Calculated properties

Crystal	Case	Functional	Remark	BDE at 0 K [eV]
MoF4 + S channel of gas-phase MoSF4 dissociation	-	B2GP-PLYP-D3(BJ)//ωB97X-D3(BJ)	not checked against measurements	4.11
gas-phase dissociation VCl3(OEt) → VCl2(OEt) + Cl	-	r2SCAN-D4//ωB97X-D3(BJ)	not checked against measurements	3.57
AuCl + Cl channel of gas-phase AuCl2 dissociation	-	B2GP-PLYP-D3(BJ)//ωB97X-D3(BJ)	not checked against measurements	2.45
AlF2 + F channel of gas-phase AlF3 dissociation	-	CCSD(T)//ωB97X-D3(BJ)	not checked against measurements	6.69
Al–Cl bond in gas-phase AlCl	-	PBE0-D3(BJ)//ωB97X-D3(BJ)	not checked against measurements	5.10
gas-phase dissociation CuCp(OH) → CuCp + OH	-	r2SCAN-D4//ωB97X-D3(BJ)	not checked against measurements; the double hybrid and the other functionals disagree	3.42
MoCl3(NH2) + Cl channel of gas-phase MoCl4(NH2) dissociation	-	r2SCAN-D4//ωB97X-D3(BJ)	not checked against measurements	2.74
SbH(SiH3) + H channel of gas-phase SbH2(SiH3) dissociation	-	r2SCAN-D4//ωB97X-D3(BJ)	not checked against measurements	2.70
the gas-phase dissociation Ru(acac)2(CO) → Ru(acac)2 + CO	acac: acetylacetonato	ωB97M-V//ωB97X-D3(BJ)	not checked against measurements; far from the other functionals	1.54
Mo(NH3) → Mo + NH3 (gas phase)	-	B2GP-PLYP-D3(BJ)//ωB97X-D3(BJ)	not checked against measurements; a ground state's spin is unsure	0.26
gas-phase dissociation Si(vinyl)Cl → Si(vinyl) + Cl	-	CCSD(T)//ωB97X-D3(BJ)	not checked against measurements	4.50
gas-phase dissociation GeH2Me → GeH2 + CH3	-	PBE0-D3(BJ)//ωB97X-D3(BJ)	not checked against measurements	2.23